First-principles data

According to HSE06 hybrid DFT, a (110)-oriented surface of La$_5$As$_4$S [I4/mmm] (d$_{slab}$ = 12.1 Å) (remark: doubtful: it includes the strain energy of another functional's geometry) has a γ$_{surf}$ of 0.59 J/m². At the PET-OMAD-S+D3(BJ) (machine-learned potential) level, the (010) surface of MgCdZnTe3 [Imm2] (11.2 Å film) shows a γ$_{surf}$ of 0.53 J/m². At the r2SCAN meta-GGA level, ZnRu$_2$Cr [P4/mmm] shows an a-axis lattice constant of 2.915 Å, a lattice constant c of 6.104 Å, a ρ$_{calc}$ of 10.23 g/cm³, an average nearest-neighbour interatomic distance of 2.541 Å and a minimum interatomic distance of 2.517 Å. According to GGA-PBEsol, IrMoRe$_2$Ta$_4$ [Pmmm] (remark: doubtful: the cell and its end members may not have kept one structure) has an enthalpy of mixing ΔH$_{mix}$ from the Pmmm end members Ta$_4$Mo$_3$Ir and Ta$_4$Re$_3$Ir of -17.06 meV per atom.